Q: What does r2SCAN+rVV10 give for the (110) surface of RuPtNi2Al4 intermetallic (P4mm) (film thickness 8.5 Å)?
A: The density of states within about 0.2 eV of the Fermi level is 0.370 states/eV per atom.

Task: estimate the DFT-PBEsol result for N on the C site in manganese tin carbide (Mn3SnC) (Pm-3m) (on 1 of 7 sublattice sites).
Answer: lattice constant a 3.836 Å, mean distance from the doped site to its 6 nearest neighbours 1.897 Å and change in volume per atom -0.333 %

Task: estimate the hybrid DFT (HSE06) result for Ag on the Pt site in ordered W0.5Mo0.5Pt (P4/mmm) (on 1 of 16 sublattice sites).
Answer: density of states within about 0.4 eV of the Fermi level 0.507 states/eV per atom

Q: What does MACE-MPA-0 (machine-learned potential) give for ordered BaSn0.75Ge2.25 (Cm)?
A: The bulk modulus is 41 GPa.

Q: What does hybrid DFT (HSE06) give for YNiF5 (C2/c) (remark: not the ground state)?
A: The shortest distance between two atoms is 1.962 Å.

Task: estimate the PET-OMat-S (machine-learned potential) result for tantalum telluride (Ta3Te4) (P63/m).
Answer: formation energy -0.29 eV per atom

Task: estimate the DFT-PBEsol result for the ordered ScP0.5As0.5 (11-20) surface (R-3m) (film thickness 7.5 Å).
Answer: density of states within about 0.2 eV of the Fermi level 0.232 states/eV per atom

Q: What does DFT-PBEsol give for Pt on the Ni site (next to 4 Ni and 8 Zn) in FeNi4Zn3 intermetallic (P4/mmm) (25% Pt substitution)?
A: The lattice constant a is 2.714 Å, the lattice constant c is 13.06 Å, the mean distance from the doped site to its 12 nearest neighbours is 2.676 Å and the change in volume per atom is 6.437 %.